Simulation summary

Calculations on WPdSi (Pnma) (+1% biaxial strain in the (001) plane) with PBE yield a density of states N(E) averaged over approximately E_F ± 0.4 eV of 0.513 states/eV per atom, a strain energy per atom of 2.373 meV per atom and a mean biaxial stress (tension positive) of 2.571 GPa.
With r²SCAN+rVV10, we obtain for Ta3Mo3C4Si2 (#164) a density of states N(E) averaged over approximately E_F ± 0.4 eV of 0.511 states/eV per atom.